DFT-PBEsol gives V<sub>2</sub>TiCN<sub>2</sub> (space group P-3m1) (remark: without LO-TO splitting) a highest-frequency Γ mode without LO–TO splitting of 691 1/cm. HSEsol gives IrCrTa<sub>2</sub> (space group P4/mmm) (under 4 GPa) (remark: without LO-TO splitting) a highest-frequency Γ mode without LO–TO splitting of 307 1/cm.